Computed values

We ran r2SCAN+rVV10 on Hg₄B₆O₁₁ (C2) and found that its net magnetization is 0.00 Bohr magnetons per atom.

We ran r²SCAN on Co3Fe2TiO8 (R-3m) and found that its formation energy per atom is -1.83 eV per atom.

We ran r²SCAN on IrRhFe (Cmmm) and found that its ρ is 14.44 g/cm3, its atomization energy per atom is 5.85 eV per atom and its electronic density of states at the Fermi level N(E_F) is 0.846 per eV per atom.

When Ru₂MgSi (Fm-3m) is calculated with r²SCAN, the V/N is 13.2 A^3/atom.